First-principles data

At the r²SCAN level, W₂Si₃C₅ (Imm2, orthorhombic) (ε_[010] = +3%, uniaxial) (remark: doubtful: the cells may differ in a second way, such as a distortion that only some of them made, so their differences needn't come from the stated change) shows a ⟨ε⊥⟩ of -1.998 %.
At the MACE-MPA-0 (machine-learned potential) level, Zr2BiSb3 (Fmm2) shows a Voigt–Reuss–Hill shear modulus of 21.43 GPa, a Hill Young's modulus EH of 59.11 GPa, a Poisson's ratio (Voigt–Reuss–Hill average) of 0.379, a longitudinal acoustic velocity (polycrystalline average) of 3.640 km/s, a transverse elastic wave velocity in the polycrystal of 1.606 km/s and a ΘD (elastic) of 184.1 K.